DFT results

- hydroxylated bixbyite In2O3(111) with 3.4 bridging OH/nm², reaction O-H* + MgCp2 → O-Mg(C5H5)* + CpH (first ligand exchange), 1.78 nm² cell: RPBE//r2SCAN+rVV10 (remark: r2SCAN+rVV10 missed its lab check on barriers; a higher saddle may lie on the way; a lower path may exist) activation energy with respect to the adsorbed reactant 0.75 eV, apparent activation energy (TS relative to the separated reactants) 1.18 eV, reverse activation barrier measured from the adsorbed final state 1.67 eV, E_a,overall incl. desorption (largest energy increase from any state to a later one) 1.18 eV
- O at the Σ3 (112)[1-10] symmetric tilt grain boundary (coherent twin) in bcc W, 1.36 solute atoms per nm²: RPBE (remark: the same calculation in r2SCAN missed its lab check) most negative segregation energy among the sites, from the most stable site in bulk W (negative = attractive) -1.53 eV
- alpha-Al2O3 (R-3c), Ca on Al's site, charge +1, spin 1, about C1 symmetry, nucleus: Al with 6 O at 1.80 to 2.16 Å, 2.16 Å from the atom with the most spin: hybrid DFT (HSE06) (remark: the isotropic part lacks core polarization) isotropic component of the aluminum-27 hyperfine interaction -12.0 MHz, axial part b of the aluminum-27 hyperfine interaction (A∥ = A_iso + 2b) 0.30 MHz
- Ga1 In1 O4 Zn1 (P2/m), F replacing O neighboring W replacing In (F_O–W_In), with its cations ordered, on the In site with 6 O neighbours at a mean 2.19 Å and the O site with 1 Ga + 3 In neighbours at a mean 2.15 Å, net spin 1 μB at charge +3 and 2 μB at charge +2: HISS (remark: the pair isn't bound at some charges; such values missed their lab check) vertical excitation energy from the defect level to the CBM, initial charge state +2 2.37 eV, photon energy of vertical emission on hole capture at charge +2, if radiative 1.67 eV
- SiGe (space group F-43m) doped with Zn to 1.5×10²¹ cm⁻³ (6.25% substitution of Ge), ordered alloy, periodic array of neutral dopants, at the undoped r2SCAN lattice, no spin-orbit coupling: DFT (r2SCAN) (remark: not checked against measurements) distance of the Fermi level below the top of the valence band when as many holes are added to the undoped host's rigid bands 0.673 eV, electronic density of states at E_F from the undoped band structure, held rigid with the same number of valence band holes 7.8e+21 per eV per cm³
- C1 Hf1 (Fm-3m), in shear on (111) along [11-2], other stresses relaxed: DFT (r2SCAN) relative volume change at 1.4% shear strain 0.0 %, relative volume change at 3.5% shear strain 0.1 %, relative volume change at 7% shear strain 0.4 %, relative volume change at 10.5% shear strain 1.0 %, relative volume change at 14% shear strain 1.8 %, relative volume change at 17.5% shear strain 2.7 %
- amorphous In-Ga-Zn oxide (In:Ga:Zn = 2:1:3), Ga atom (bonded to 5 O; 3.33 Å from the defect) at an O vacancy (charge 0; the missing O was bonded to 3 In and 1 Zn; nearest metals Zn at 1.9 Å, In at 1.9 Å, In at 2.1 Å, In at 2.3 Å and Ga at 3.3 Å): DFT (r2SCAN) (remark: such values missed their lab check; a learned potential made the glass) ⁷¹Ga quadrupole coupling C_Q (eQV_zz/h) 11.5 MHz, electric-field-gradient (EFG) asymmetry η 0.54
- a-In-Ga-O (cation ratio In:Ga = 1:1), O atom (bonded to 1 In and 2 Ga; 2.75 Å from the defect) at an O vacancy with one H 2.6 Å away (charge -1; as H on metal; the missing O was bonded to 2 In and 1 Ga; the metals nearest to the vacant site are Ga at 1.6 Å, In at 1.9 Å, In at 2.0 Å, Ga at 3.6 Å and In at 3.7 Å): DFT (r2SCAN) (remark: such values missed their lab check; a learned potential made the glass; metals trap two of the electrons, and in HSE06 such forms are almost never as stable as charge +1) ¹⁷O quadrupole coupling constant (C_Q) 5.27 MHz, electric-field-gradient (EFG) asymmetry η 0.22
- a-SiO2 (4.1 OH/nm²), surface O atom (bonded to Si, and to Zr of the adsorbate; 0.4 Å below the adsorbate-free surface's top heavy atom; one of 2 alike) beside the adsorbed product of the step O-H* + O-Zr(NEtMe)3* → (O)2Zr(NEtMe)2* + HNEtMe (earlier: Zr(NEtMe)4 binds at O-H and loses NEtMe as HNEtMe), coverage 0.69 per nm²: r2SCAN ΔSCF on r2SCAN+rVV10 geometries (remark: its lab check passed, but had no case like this; one small patch, and a learned potential made the glass; the surface is metastable, as it has a lower form; the product may have lower forms) O 1s core ionization energy (relative to the vacuum level of the surface with no adsorbate, calibrated using one experimental peak) 536.63 eV, XPS chemical shift of O 1s from the substrate component -1.58 eV, initial-state O 1s chemical shift referenced to the substrate signal -0.92 eV, final-state term of ΔE_B(O 1s) relative to the substrate peak -0.66 eV
- wurtzite-structure GaN containing 8.33 at.% magnesium and 8.33 at.% zirconium relative to total cations, (0001) film at 0% biaxial strain, one quasi-random Ga40Mg4Zr4N48 cell: r2SCAN+rVV10 mean Bader net atomic charge on gallium 1.66 e
- uncovered (110) face of molybdenum, band of the rock of CH3 bonded to three Mo (the higher in wavenumber of 2 such; one mode per cell) at the reacting site after the step InMe3 → InMe2* + Me*, 1.1 nm² cell: DFT (PBEsol) (remark: such values missed their lab check in r2SCAN+rVV10; the product may have lower forms) harmonic wavenumber 573 cm⁻¹
- hexagonal La2O3 (P-3m1), N on O's site, net spin 0 μB at charge +7 and 1 μB at charge +6, in a metastable form at charge +7: hybrid DFT (HSE06) (remark: it has rearranged away from the named sites; one charge is never the lowest (negative U); an unsure charge correction; one charge would lose its carrier to a band) offset ΔQ of the potential energy curve minima for charge states +7 and +6 3.33 amu^½ Å, largest atom displacement on changing charge state, +7/+6 0.19 Å
- diamond(100)-(2×1), with one H on each dimer atom, after adsorbing 2.0 HCl per nm², removal of one surface atom as CH2(g), 1.01 nm² cell: rev-vdW-DF2//r2SCAN+rVV10 (remark: not checked against measurements; a rebuilt layer, which a real surface needn't reach; an upper bound) E_removal (easiest site found, any ligands from the surface) 5.94 eV
- In1 P1, interstitial Al (Al_i), charge +2, 1 unpaired electron, no free-carrier scattering, 1e20 defects/cm³: r2SCAN + T-matrix and Boltzmann transport (remark: this method missed its lab check on dopants that give free carriers; the defect's scattering is probably a little low; leaves out scattering by the defect's spin or reorientation) k_L (T = 300 K, boundary scattering length 20 nm) 3.32 W/(m K), k_L (T = 300 K, boundary scattering length 100 nm) 6.78 W/(m K), k_L (T = 300 K, boundary scattering length 1000 nm) 14.3 W/(m K)
- bare rutile SnO2(110), ordered monolayer of the carboxylic acid C13H10O2 (R-COOH → RCOO* + H*, R = biphenyl-4-yl, H* on a surface anion): r2SCAN+rVV10 on rev-vdW-DF2 geometries (remark: not checked against measurements; sensitive to the slab's thickness; a small difference, which magnifies errors) energy change per molecule added on taking the packing density from 2.33 to 3.11 per nm² (negative if energy is released) -2.7 eV
- Al1 N1, Be replacing Al neighboring Y replacing Al (Be_Al–Y_Al), charge 0, spin 1/2, about C1 symmetry, nucleus: Al with 4 N at 1.88 to 1.90 Å, 4.37 Å from the atom with the most spin: hybrid DFT (HSE06) aluminum-27 nuclear quadrupole coupling eQV_zz/h -1.48 MHz, EFG asymmetry (V_xx − V_yy)/V_zz 0.61, Voronoi atomic spin population ρ 0.014 electrons, l = 0 projected spin population in the atom's PAW sphere 0.002 electrons, PAW-sphere p spin population of the atom 0.008 electrons, d-orbital spin population in the atom's PAW sphere 0.003 electrons